With RPBE, we obtain for PdIrCo₃ intermetallic (#10) (remark: doubtful: it includes the strain energy of another functional's geometry) an energy of mixing from Ir2Co3 and Pd2Co3 in the R-3m structure of 29.27 meV/atom.